Calculated properties

DFT (r2SCAN) predicts that Al3AuCa3Si2 [P-62m] has a volume-normalized absorption cross section of a small nanosphere in water (400–700 nm) of 12 μm²/μm³ and a volume-normalized absorption cross section of a small nanosphere in water (700–1350 nm) of 2.2 μm²/μm³. DFT (r2SCAN) gives AlGd [Cmcm] an elastic tensor component C11 of 130 GPa, an elastic tensor component C12 of 32.5 GPa, an elastic tensor component C13 of 23.0 GPa, an elastic tensor component C22 of 139 GPa, an elastic tensor component C23 of 37.5 GPa and an elastic tensor component C33 of 121 GPa. DFT (r2SCAN) predicts that CaCo2B6 [Immm] has a hyperbolic bandwidth of 0.00 eV and an average interband dielectric loss factor ε″ over the 800–2500 nm band of 29. DFT (r2SCAN) gives barium chromate [Pnma] an energy above the ground-state hull of 0.0 meV atom⁻¹, an energy of cohesion of 5.40 eV atom⁻¹ and a mass density of 4.55 g/cc. In experiments on it, the density is 4.498 g/cm³ (orthorhombic, barite type). DFT (r2SCAN) gives cesium pertechnetate [Pnma] a mean Bader basin volume V_Bader of Cs of 35.1 Å³, a mean Bader basin volume V_Bader of Tc of 11.3 Å³ and a mean Bader basin volume V_Bader of O of 18.8 Å³. DFT (r2SCAN) predicts that Ga2Ni2ScY [P-3m1] has a cell volume per atom of 17.0 Å³ per atom. DFT (r2SCAN) predicts that RuNaCs2F6 [Fm-3m] has a formation enthalpy of -2.65 eV atom⁻¹. r2SCAN+U gives CrAg2F6 [P-1] a transport spin polarization of 100 %. r2SCAN+U+rVV10 gives Rb2CrBrCl3 [Aea2] a Br quadrupolar coupling magnitude of 108 MHz and a highest pure quadrupole resonance frequency of bromine of 54.1 MHz. r2SCAN+rVV10 predicts that GaMgRb2Sb2 [Ibam] has a bare plasma frequency ω_pl of 2.33 eV, a v_F,rms of 7.52 ×10⁵ m/s, a ρ·λ of 68.6 ×10⁻¹⁶ Ω m², a minimum plasma energy ħω_p of 0.08 eV, a maximum plasma frequency of 3.22 eV and a ρλ product along the best axis of 35.9 ×10⁻¹⁶ Ω m². DFT (r2SCAN) gives ZnPt2ScBa [I-4m2] a g(E_F) of 0.55 per eV per atom. DFT (r2SCAN) predicts that MnY2C4 [P-1] has a net spin moment of 0.00 μB per atom. r2SCAN+rVV10 gives 1T-niobium ditelluride a mean Bader basin volume V_Bader of Nb of 15.5 Å³ and a mean Bader basin volume V_Bader of Te of 33.0 Å³. r2SCAN+rVV10 gives SmKSeS [R3m] a hole effective mass m_h* in the (001) plane of 0.59 m_e and a hole effective mass along c of 3.3 m_e. r2SCAN with spin–orbit coupling predicts that ordered Hf0.5Ti0.5O2 [P2_12_12] has a spin splitting of the valence band of 0.00 meV and a conduction band spin-splitting energy of 0.00 meV. DFT (r2SCAN) gives Ni5HfB2 [Immm] a hafnium electric field gradient (V_zz) of -9.72 ×10²¹ V/m², an EFG asymmetry parameter η at the Hf site of 0.29, a Hf quadrupolar coupling magnitude of 792 MHz, a highest pure quadrupole resonance frequency of hafnium of 168 MHz, a boron electric field gradient (V_zz) of 0.54 ×10²¹ V/m² and an EFG asymmetry parameter η at the B site of 0.37.